r²SCAN predicts that Ir6In5B2 (space group P-62m, no. 189) has an absorption of a small sphere in water (400 to 700 nm) of 16 μm²/μm³ and an absorption of a small sphere in water (700 to 1350 nm) of 8.0 μm²/μm³.
r²SCAN gives Ba6PtAu2S (space group R3, no. 146) a states at Fermi level with spin-orbit coupling of 0.54 per eV per atom.
r²SCAN predicts that FePt2 (space group P-62m) has a reflectance (450 nm) of 56 %, a reflectance (550 nm) of 56 %, a reflectance (633 nm) of 60 % and a reflectance (650 nm) of 60 %.
r²SCAN gives Ba2Zn3Ga4Al (space group P-4m2, no. 115) a colour CIELAB (L*) of 78, a colour CIELAB (a*) of 2, a colour CIELAB (b*) of -2 and a colour CIELAB (C*) of 2.
r²SCAN gives KVNiAs2 (space group I-4m2) an energy above hull of 0.0 meV/atom, a cohesive energy of 3.76 eV/atom and a density of 4.73 g/cm³.
r²SCAN gives CsLi2F3 (space group Cmcm, no. 63) a distance to the next valence band of 0.00 eV.
r²SCAN gives iridium-193 Mössbauer spectra of La2ScNiIr2Sn3 (space group Amm2, no. 38) an isomer shift against Ir metal (Ir) of 0.99 mm/s.
r²SCAN predicts that Y2RuAlC (space group P4/mmm, no. 123) has an electrons per atom (filled shells, C 2p) of 3.2 and a band centre from the Fermi level (filled shells, C 2p) of -3.74 eV.